Calculated properties

We ran DFT (LDA) on Re3WO12 (space group Pmm2) and found that its atomic volume is 11.7 Å³ per atom. When PtCoSi2 (space group Pmm2) is calculated with DFT (r2SCAN), the average v_F is 3.852 10⁵ m/s. When a 2D slab of GaInS2 is calculated with DFT (r2SCAN) (remark: doubtful), the electron affinity (EA) is 4.41 eV. When ZnHg2Se3 (space group I-4m2) is calculated with PET-OMat-S+D3(BJ) (machine-learned potential), the ΔE_f is -0.31 eV/atom. When AgSbI4 (space group P3m1) is calculated with DFT (LDA), the elastic stiffness coefficient c44 is 8.84 GPa and the ν_H is 0.401. When NiO2 (space group P63/mmc) is calculated with PBE+D3(BJ), the theoretical density is 4.591 g/cm3, the average nearest-neighbor distance is 1.880 angstrom, the a is 2.814 angstrom, the c is 9.566 angstrom and the minimum nearest-neighbour distance for Ni is 1.880 angstrom. When AlIn4N5 (space group R-3m) is calculated with optB88-vdW (remark: doubtful: it includes the strain energy of another functional's geometry), the ΔE_f is -0.21 eV/atom. We ran DFT-PBEsol on NaCd (space group Pmmn) (+2.4% uniaxial strain along [100]) and found that its atomic volume is 24.4 Å³ per atom.